First-principles data

FeSi-type RuSi, interstitial argon atom
functional: DD-RSH-CAM
remark: a lower state may be missing; the carriers may be the host's own; a further charge may be stable; this method missed its lab check
minimum stable charge q_min: 0.00 e

alpha-TeO2, interstitial palladium atom
functional: HSE06
remark: a lower state may be missing; a further charge may be stable; this method missed its lab check
minimum stable charge q_min: 0.00 e

3R-MoS2 [R3m], Br on S's site, on the 3a site with 3 Mo neighbours at a mean 2.40 Å
functional: DD-RSH-CAM
remark: a charge may not be stable; this method missed its lab check
minimum stable charge q_min: -1 e

ordered Hf0.5Zr0.5O2 [P-1, No. 2], interstitial tungsten atom, atomically ordered alloy
functional: HSE06
remark: a lower state may be missing; this method missed its lab check
minimum stable charge q_min: -2 e

trigonal YOF, bromine-for-oxygen substitution
functional: HSE06
remark: the carriers may be the host's own; a charge may not be stable; a further charge may be stable; this method missed its lab check
minimum stable charge q_min: -1 e

InAl3P4 [P-43m], Pd on Al's site, an ordered alloy
functional: r2SCAN with HSE06 band edges
minimum stable charge q_min: -2 e

BN [F-43m, No. 216], interstitial silver atom
functional: HSE06
remark: a lower state may be missing; a charge may not be stable; the guest may have taken a host atom's site; this method missed its lab check
minimum stable charge q_min: -3 e

Aurivillius-phase SrBi2Ta2O9 [Cmc21, No. 36], yttrium-for-bismuth substitution
functional: r2SCAN with HSE06 band edges
minimum stable charge q_min: 0.00 e

2H-MoSe2, nickel-for-molybdenum substitution
functional: r2SCAN+rVV10 with HSE06 band edges
remark: a charge may not be stable; this method missed its lab check
minimum stable charge q_min: -2 e